Tl2Ga2AlSb5 [R3m] by PBEsol (remark: without LO-TO splitting) → highest zone-center phonon 304 cm-1
Ti2HfC3 [Immm] by HISS (remark: without LO-TO splitting) → highest zone-center phonon 719 cm-1
Hf2Sn [I4/mmm] by r2SCAN (remark: without LO-TO splitting) → highest zone-center phonon 157 cm-1
Ba$_2$BiI [R-3m, #166] by r2SCAN (remark: without LO-TO splitting) → highest zone-center phonon 103 cm-1
ZnIn$_3$SbTe$_4$ [P1, #1] by r2SCAN (remark: without LO-TO splitting) → highest zone-center phonon 184 cm-1
IrRhCdGa [F-43m, #216] by PET-OMAD-S (machine-learned potential) (remark: without LO-TO splitting) → highest zone-center phonon 214 cm-1
In$_2$SnTeO$_8$ [Cmmm, #65], under 2 GPa pressure by r2SCAN (remark: without LO-TO splitting) → highest zone-center phonon 772 cm-1
Na$_2$Ti$_2$O$_5$ [C2/m, #12] by PBEsol (remark: without LO-TO splitting) → highest zone-center phonon 899 cm-1
Li$_2$GaVO$_4$ [I-4, #82] by PBEsol (remark: without LO-TO splitting) → highest zone-center phonon 628 cm-1
WGe$_2$ [I4/mmm, #139] by r2SCAN (remark: without LO-TO splitting) → highest zone-center phonon 272 cm-1
ordered Sr$_{0.5}$Ba$_{0.5}$O$_2$ [C2/m, #12] by MACE-MPA-0 (machine-learned potential) (remark: without LO-TO splitting) → highest zone-center phonon 900 cm-1
Al$_4$SnSb [P4/mmm, #123] by PBEsol (remark: without LO-TO splitting) → highest zone-center phonon 278 cm-1